DFT results

Formula; Space group; Case; Method; p-type PF_max (600 K, τ = 10 fs) [μW/(cm K²)]; Doping-optimized p-type power factor along the most favorable axis at 600 K for a 10 fs scattering time [μW/(cm K²)]; p-type power factor anisotropy at 600 K (best-axis peak over worst-axis value at the same doping)
As2Te2S; R-3m; temperature: 600, doping: 20; r2SCAN meta-GGA; 81.9; 104.3; 2.6